Computed values

| compound | space group | case | functional | remark | result |
|---|---|---|---|---|---|
| Sr2CuZn | R3m | on the lattice of Ba2CuZn | rVV10 | without LO-TO splitting | ω_max(Γ) 137 cm^-1 |
| TlPbFCl2 | P21/m | - | r²SCAN+rVV10 | - | formation energy per atom -1.65 eV per atom |
| Cs2AcLaSe2S2 | P2/m | - | r²SCAN | - | formation energy per atom -2.13 eV per atom |
| BeZnTe2 | Pmn21 | -2.4% uniaxial strain along [001] | vdW-DF2 | - | computed direct band gap 1.610 eV |
| CaSr2InO | P4/mmm, #123 | - | HSE | - | computed bandgap 0.00 eV |
| HfAu4Zn3 | P4/mmm, #123 | - | PET-OMAD-S (machine-learned potential) | - | formation energy per atom -0.31 eV per atom |
| K2MgZnAs2 | P-4m2 | - | PET-OMAD-S (machine-learned potential) | - | Voigt–Reuss–Hill shear modulus 18.79 GPa; Young's modulus (Voigt–Reuss–Hill average) 46.32 GPa; C11 68.41 GPa; C12 12.44 GPa; C13 16.40 GPa; C33 39.06 GPa |
| CdRh2 | Fd-3m, #227 | - | HSEsol | - | atomic volume 15.6 Å³/atom |
| CdHg3SeTe3 | R3m, #160 | - | N12 | - | C44 12.18 GPa; Poisson's ratio (Voigt–Reuss–Hill average) 0.339; vL (polycrystal) 2.826 km s⁻¹; polycrystalline shear wave velocity 1.396 km s⁻¹; Debye temperature from elastic constants 144.5 K |
| FeB | P-6m2, #187 | - | r²SCAN | - | minimum optical phonon frequency ω_min at the Γ point (imaginary modes negative) 568.8 cm^-1 |
| Ni3In2Se2 | R-3m | - | optB88-vdW | - | near-Fermi-level density of states (DOS, window half-width ≈ 0.2 eV) 0.559 states/eV per atom |
| Mg2CdZn2S5 | I-4m2, #119 | - | DFT-LDA | - | electron band mass 0.19 m_0 |